Formula  Symmetry  System  Functional  Result
BaLaGe2  Pmmn  (001) surface  DFT (r2SCAN)  workfunction 2.06 eV
CdZn2BeTe4  Pmc2_1  -  r2SCAN+rVV10  mass density 5.65 g/cm³; energy relative to competing phases 10 meV atom⁻¹; E_coh 2.81 eV/atom